Simulation summary

When the zirconium hafnium aluminum nitride Zr4HfAlN6 [No. 12] is calculated with r²SCAN, the enthalpy of formation is -1.49 eV per atom.
We ran optB86b-vdW on Ag5FCl4 [I4/mmm] (remark: doubtful: it includes the strain energy of another functional's geometry) and found that its enthalpy of formation is -0.59 eV per atom.
When In3Ga5P7Sb [Pm] is calculated with mBEEF (remark: doubtful: it includes the strain energy of another functional's geometry), the enthalpy of formation is -0.29 eV per atom.
We ran GAM on the Ta-W-Cr compound Ta5WCr4 [No. 123] and found that its enthalpy of formation is 0.04 eV per atom.
We ran HSE on LaYSbP [No. 160] and found that its enthalpy of formation is -1.60 eV per atom.
When the gold cadmium tin sulfide Au2CdSnS4 [No. 121] is calculated with r²SCAN, the enthalpy of formation is -0.28 eV per atom.
We ran RPA@r2SCAN on the potassium palladium nickel hydride K2PdNiH6 [No. 164] and found that its enthalpy of formation is -0.13 eV per atom.
We ran rev-vdW-DF2 on HfSeTe [No. 5] (remark: doubtful: it relaxed to a cell whose proportions differ from the given one's by over 8%) and found that its enthalpy of formation is -0.89 eV per atom.